Calculated properties

bond scission in adsorbed CH$_2$CHCHCCH$_2$ yielding CH$_2$CCHCCH$_2$* + H* on the Ni/Si termination of NiSi(010) (Miller indices for b < a < c) | harmonic transition-state theory on r²SCAN+rVV10//rev-vdW-DF2 (remark: the same calculation in rev-vdW-DF2 missed its lab check on barriers; only an estimate, as no saddle converged) | log10 k$_f$(200 °C) in s⁻¹ 3.6 | log10 k$_f$(300 °C) in s⁻¹ 5.2 | log10 k$_f$(400 °C) in s⁻¹ 6.4 | log10 of the site-normalized backward rate constant in s⁻¹ at unit coverages, 300 °C 4.1 | log10 of the probability of reaction per surface impingement from the gas at 300 °C 0.0